PBEsol run on Pb2ZrSnO6 (Pmm2, #25), biaxial ε∥ = -1%, (001) plane finished: hole mass (harmonic mean over directions) = 0.923 m_e, energy relative to the unstrained cell = 2.439 meV/atom, mean in-plane stress, positive in tension = -2.803 GPa
optB88-vdW run on C2H8N6NiS2 (P2_1/c, #14), 4 GPa (remark: doubtful) finished: hole mass (harmonic mean over directions) = 4.089 m_e
r2SCAN run on SrCaRuH6 (F-43m, #216) (remark: doubtful) finished: hole mass (harmonic mean over directions) = 9.036 m_e
MS0 run on Ba2N6BrF (Pm) (remark: doubtful) finished: hole mass (harmonic mean over directions) = 6.456 m_e
rVV10 run on C4OS5 (Pc, #7), 2 GPa finished: hole mass (harmonic mean over directions) = 1.677 m_e
AM05+U run on Cd5BeS3Te3 (Cm) finished: hole mass (harmonic mean over directions) = 0.260 m_e
r2SCAN run on Rb2CdGeSe4 (I-4, #82), [100], [001] shear strain component = +4.5% finished: hole mass (harmonic mean over directions) = 0.797 m_e, energy relative to the unstrained cell = 2.024 meV/atom, shear stress = 0.449 GPa
r2SCAN run on Ca2ZrO4 (I4/mmm) finished: hole mass (harmonic mean over directions) = 1.415 m_e
GLLB-SC run on Y2SnTe4 (Cm), at 0.5 GPa finished: hole mass (harmonic mean over directions) = 0.728 m_e
rev-vdW-DF2 run on LiAsO2 (P4/nmm) (remark: doubtful) finished: hole mass (harmonic mean over directions) = 0.326 m_e
r²SCAN+D3(BJ) run on C8O4Te2 (Pca2_1, #29) finished: hole mass (harmonic mean over directions) = 1.878 m_e
rVV10 run on yttrium tribromide (R-3, #148) finished: hole mass (harmonic mean over directions) = 0.883 m_e, shear modulus (Hill average) = 6.77 GPa, Young's modulus (Hill average) = 17.45 GPa, elastic constant C11 = 26.76 GPa, elastic constant C12 = 13.05 GPa